DFT results

Within r2SCAN with HSE06 band edges, antisite oxygen on the fluorine sublattice in NaY(PO4)F in C2/m (remark: further charges may be stable) is found to have a no. of unpaired electrons for defect charge +1 of 0.00, a no. of unpaired electrons for defect charge 0 of 1 and a no. of unpaired electrons for defect charge -1 of 0.00. Within r2SCAN + spin-orbit coupling, Sc2CoCu in Fm-3m is found to have a magnetocrystalline anisotropy K of 0.074 MJ/m³ and a magnetocrystalline energy of 0.030 meV per magnetic atom. The 193Ir Mössbauer spectrum of IrNb3S6 in P6322 was studied in r2SCAN meta-GGA, where its quadrupole splitting (QS) at the Ir site equals -0.76 mm/s, its electric field gradient Vzz at Ir equals -4.94 ×10²¹ V/m² and its ηQ(Ir) equals 0.00. P3Te2O12 in R-3 was studied in r2SCAN meta-GGA, where its electron effective mass for density of states calculations equals 22 m₀, its 300 K effective density of conduction-band states NC equals 2.6e+21 cm⁻³, its mh* (DOS) equals 17 m₀, its effective valence band density of states (300 K) equals 1.8e+21 cm⁻³ and its ΔE to next VB (same spin) equals 0.00 eV. BaAu2(SO4)4 in C2/m was studied in r2SCAN meta-GGA, where its rms vibrational amplitude of barium along a single axis at T = 298 K equals 0.122 angstrom, its rms vibrational amplitude of gold along a single axis at T = 298 K equals 0.118 angstrom, its rms vibrational amplitude of sulfur along a single axis at T = 298 K equals 0.126 angstrom and its rms vibrational amplitude of oxygen along a single axis at T = 298 K equals 0.150 angstrom. Within r2SCAN + spin-orbit coupling, FeRh2 in Cmmm is found to have an orbital moment of Fe for a-axis magnetisation of 0.065 μ_B and an orbital magnetic moment of iron with spins along c of 0.061 μ_B. Nb3Cr2Ru in P4/mmm was studied in r2SCAN meta-GGA, where its second-order elastic constant C44 equals 36.6 GPa and its second-order elastic constant C66 equals 48.3 GPa. Ca2SnIrO6 in P21/c was studied in r2SCAN shifted to the HSE06 gap, where its α at 589 nm (direct transitions only) equals 26 per μm.